Calculated properties

## a shorted capacitor of polar (Pca21) Hf0.5Zr0.5O2 (001) on Ti-ended TiN(111) and under Au(111), 8 cation planes thick, ordered alloy, rock-salt TiN and fcc Au strained to fit the film, abrupt single-domain model, polarization counted from cubic fluorite, polarized toward the top interface, planes counted from the interface that the polarization points away from
r2SCAN+rVV10 results
remark: not checked against measurements; an electrode reconstructed
mean net Bader charge on the cations of cation layer 1: 2.29 e
mean net Bader charge on the cations of cation layer 2: 2.67 e
mean net Bader charge on the cations of cation layer 3: 2.67 e
mean net Bader charge on the cations of cation layer 4: 2.67 e
mean net Bader charge on the cations of cation layer 5: 2.67 e
mean net Bader charge on the cations of cation layer 6: 2.68 e

## HfZrO4 (Pc, #7), defect pair of a substitutional nitrogen impurity at the oxygen site and a substitutional silicon impurity at the hafnium site, polar orthorhombic phase, Hf and Zr in alternate (001) planes, charge +2, at a 4-fold site of O, C1 symmetry, local vibrational mode: the 2nd highest of 4
r2SCAN meta-GGA results
remark: its lab check passed, but had no case like this
Δω_harm (²⁸Si→³⁰Si at defect Si): -11.9 cm-1
harmonic wavenumber shift Δν for ¹⁸O-for-¹⁶O substitution at one oxygen atom 1.64 Å from the defect's silicon: -15.6 cm-1